crystal	case	theory	work function φ [eV]
VTaC2	(100) film, about 13 Å thick, with Nb for the outermost V	HSEsol	3.58